HSE06 gives trigonal Pt1 S1 Se3 V1 (No. 156) a total magnetic moment per atom of 0.18 Bohr magnetons per atom.